{"compound": "Rh(CH2CHCH2)(CO)2 on Al/Rh-terminated RhAl(110) with 2.0 preadsorbed CH3CH(CH2)CH3 per nm²", "system": "cell cross-section 1.01 nm^2", "method": "r²SCAN+rVV10//rev-vdW-DF2", "remark": "the same calculation in rev-vdW-DF2 missed its lab check on clean surfaces; the layer rearranges into a higher form than its reference, and a lower one may exist", "E_ads (negative if bound) [eV]": -3.53, "change in adsorbate binding energy from the clean surface (positive = weakened, negative = strengthened) [eV]": -0.20}